Calculated properties

At the ωB97X-D3(BJ) level, the reactant-complex minimum on the gas-phase potential energy surface for Al(CH3)3 + Si(OH)2(OSiH3)2 → Al(OSi(OH)(OSiH3)2)(CH3)2 + CH4 (singlet; second reactant: a molecular model of a geminal silanol; surface modeled: silica) shows an entropy at 298 K and 1 bar relative to the separated reactants of -194.4 J/(mol K) and a total Hirshfeld charge on the first reactant's atoms of -0.23 e. According to HISS, F on O's site in amorphous In-Ga-Zn oxide (In:Ga:Zn = 10:1:1) (at an O site originally bonded to Ga at 1.86 Å, In at 2.18 Å, In at 2.24 Å, In at 2.28 Å, Fermi level at the conduction band minimum, against ½F2 and ½O2) (remark: a learned potential made the glass; not checked against measurements; one site in one model; includes a lasting rearrangement of the glass) has a formation energy (charge +1) of -0.83 eV. At the binary-encounter-Bethe (BEB) theory on Hartree-Fock orbitals with an ωB97M-V threshold level, gaseous Ru(chd)(CO)3 (name: tricarbonyl(1,3-cyclohexadiene)ruthenium) (remark: not checked against measurements; Hartree-Fock's electronic state may differ from DFT's) shows a total electron-impact ionization cross section at 70 eV of 25.4 Å², a total electron-impact ionization cross section at 100 eV of 25.4 Å², a total electron-impact ionization cross section at 200 eV of 21.0 Å², a total electron-impact ionization cross section at 500 eV of 12.7 Å² and a total electron-impact ionization cross section at 1000 eV of 7.83 Å². According to ωB97M-V/SMD//B3LYP-D4, the cleavage of the B–F bond of [B(OH)F2-F]⁻ by OH⁻ in water (dissociative reaction path, 1 M etchant, 3 added explicit waters) (remark: this method missed its lab check; continuum solvation is poor at so high a charge) has a gas-phase electronic part of the Gibbs energy barrier at 25 °C of 281.4 kJ/mol, a continuum solvation part of the Gibbs energy barrier at 25 °C of -266.6 kJ/mol, a zero-point part of the Gibbs energy barrier at 25 °C of 14.7 kJ/mol, a thermal enthalpy part of the Gibbs energy barrier at 25 °C of -2.9 kJ/mol and an entropic (-TΔS) part of the Gibbs energy barrier at 25 °C of 56.8 kJ/mol. According to r2SCAN+rVV10, one Cl2 molecule in fluorinated silica glass (SiOF) at 7 at.% F (simulated as Si36F8O68) (bottleneck geometry for a single cell: centre to nearest atom of the empty glass 2.44 Å, ring composition 8 Si and 8 O, shortest guest–glass separation Cl···O 2.84 Å) (remark: the glass is a bond-switching model) has a length of the hop over the barrier of 3.1 Å, a largest net move of an atom of the glass in the hop over the barrier of 0.7 Å, a barrier of that single hop from its shallower side (at coarser settings) of 0.59 eV and a barrier of that single hop from its deeper side (at coarser settings) of 0.61 eV. According to DFT (r2SCAN), an O atom (bonded to 4 In; 3.65 Å from the defect) at an O vacancy (charge 0; the missing O was bonded to 2 In and 2 Zn; nearest metals Zn at 1.7 Å, In at 1.7 Å, In at 2.3 Å, Zn at 3.0 Å and Ga at 3.5 Å) in amorphous InGaZnO_x (In/Ga/Zn molar ratio 1/1/2) (remark: not checked against measurements; a learned potential made the glass; the structure isn't a minimum in HSE06; with the core hole its sign may differ) has an initial-state O 1s binding-energy shift (relative to its element's mean in the defect-free film) of 0.03 eV and an initial-state O 1s binding-energy shift (relative to the same atom without the defect) of -0.10 eV. According to r2SCAN+rVV10//rev-vdW-DF2, HF on the (111) surface of copper (remark: the same calculation in rev-vdW-DF2 missed its lab check) has an adsorption energy (negative if bound) of -0.20 eV. According to ωB97M-V//ωB97X-D3(BJ), gaseous ReO (name: rhenium monoxide) (remark: the doublet is spin-contaminated, so the true gap may differ much; a ground state's spin is unsure; lacks the spin-orbit correction) has an electronic energy of the doublet relative to the quartet of 0.09 eV.